[LDA] Na4CuAgCl6 (Cmmm) (remark: doubtful: it includes the strain energy of another functional's geometry): formation energy referenced to the I4/mmm phases of Na2AgCl3 and Na2CuCl3 = 0.647 meV per atom